Computed values

Compound	Functional	Remark	Theoretical bandgap energy with band tails omitted [eV]
Ge–As–Te glass (11.5 at.% Ge, 24 at.% As and 64.5 at.% Te)	HSE06	a learned potential made the glass	1.30